DFT results

Within LDA, FeC2 (iron dicarbide) [Cmmm, orthorhombic] (keeping the FeB2 lattice) is found to have a DOS within ~0.4 eV of EF of 0.751 states/eV per atom, a spin polarisation near the Fermi level of -21.33 % and a highest spin magnetic moment among all atomic sites of 0.297 μB.